Calculated properties

With r²SCAN, we obtain for PdAu₆Zn₈ [R3̄, no. 148] a Pd 4d contribution to N(EF) in states per eV per Pd atom of 0.30, an Au 5d contribution to N(EF) in states per eV per Au atom of 0.059 and a Zn 3d contribution to N(EF) in states per eV per Zn atom of 0.006.